| Crystal | Space group | System | Functional | Remark | Result |
|---|---|---|---|---|---|
| Fe3Al2 | Fdd2 | (010) surface, 12.3 Å film | HSE06 | doubtful: it includes the strain energy of another functional's geometry | surface energy γ 1.75 J/m2 |
| NbTiCN | C2/m | - | PBEsol | - | lowest zone-centre optic mode frequency (negative when imaginary) 154.4 cm⁻¹ |
| Cd2ZnCo2La4 | Pm | - | MS1 | - | average DOS within approximately ±0.4 eV of the Fermi level 0.799 states/eV per atom |
| VSCl | C2/m | sheet, 1 layer | PBEsol+SOC | - | IP 5.24 eV |